Computed values

Q: What does DFT (r2SCAN) give for B$_{15}$K$_7$Lu$_2$O$_{30}$Sr (space group R32)?
A: The formation energy is -2.73 eV/atom.

Q: What does r2SCAN+rVV10 give for C$_9$H$_6$O$_4$Zn (space group P2$_1$/c)?
A: The formation energy is -0.49 eV/atom.

Task: estimate the DFT (r2SCAN) result for CeLaLi$_2$S$_4$ (space group P2/m).
Answer: formation energy -2.07 eV/atom

Q: What does r2SCAN+rVV10 give for Ce$_2$CsSe$_6$ (space group Immm)?
A: The formation energy is -1.60 eV/atom.

Task: estimate the DFT (r2SCAN) result for Ag$_2$Au$_5$Cu$_4$ (space group C2/m).
Answer: formation energy -0.01 eV/atom

Q: What does DFT (r2SCAN) give for Sr4RhPd (space group C2/c)?
A: The formation energy is -0.29 eV/atom.

Q: What does DFT (r2SCAN) give for Ba$_5$Mg (space group Cmmm)?
A: The formation energy is 0.02 eV/atom.

Task: estimate the r2SCAN+rVV10 result for ordered Ta$_{0.5}$Nb$_{0.5}$Se$_2$ (space group P-6m2).
Answer: formation energy -0.97 eV/atom

Q: What does r2SCAN+rVV10 give for C$_8$H$_7$KS$_2$ (space group P2$_1$/c)?
A: The formation energy is -0.13 eV/atom.

Task: estimate the r2SCAN+rVV10 result for Ce$_2$K$_3$PaTe$_6$ (space group C2/m).
Answer: formation energy -1.49 eV/atom

Q: What does r2SCAN+rVV10 give for CeCuFrTe$_3$ (space group Cmcm)?
A: The formation energy is -1.13 eV/atom.

Q: What does DFT (r2SCAN) give for CeN$_2$Pr (space group R-3m)?
A: The formation energy is -1.62 eV/atom.

Task: estimate the DFT (r2SCAN) result for NaLaMgH6 (space group P3).
Answer: formation energy -0.45 eV/atom

Q: What does r2SCAN+rVV10 give for CsGdHgTe$_3$ (space group Cmcm)?
A: The formation energy is -1.18 eV/atom.

Task: estimate the DFT (r2SCAN) result for LiAc3Ru2O9 (space group P-3m1).
Answer: formation energy -2.60 eV/atom

Task: estimate the r2SCAN+rVV10 result for ZrTi2Te4 (space group C2/m).
Answer: formation energy -0.92 eV/atom

Task: estimate the DFT (r2SCAN) result for BiO$_8$Sc$_2$W (space group Cmmm).
Answer: formation energy -2.62 eV/atom

Q: What does DFT (r2SCAN) give for Ca$_3$MgPt$_8$ (space group R3m)?
A: The formation energy is -0.92 eV/atom.

Task: estimate the DFT (r2SCAN) result for Mo3Se2S2 (space group P1).
Answer: formation energy -0.70 eV/atom

Q: What does r2SCAN+rVV10 give for Ag$_3$MnSe$_4$ (space group I-42m)?
A: The formation energy is -0.17 eV/atom.

Q: What does r2SCAN+rVV10 give for RbAmS2 (space group P63/mmc)?
A: The formation energy is -1.88 eV/atom.

Task: estimate the r2SCAN+rVV10 result for Mg$_2$P$_2$Se$_6$ (space group R-3).
Answer: formation energy -0.73 eV/atom

Q: What does DFT (r2SCAN) give for GaIrSc (space group Pnma)?
A: The formation energy is -0.94 eV/atom.

Task: estimate the DFT (r2SCAN) result for ordered Ba$_{0.375}$Sr$_{0.125}$Ca$_{0.5}$ (space group I4/mmm).
Answer: formation energy 0.04 eV/atom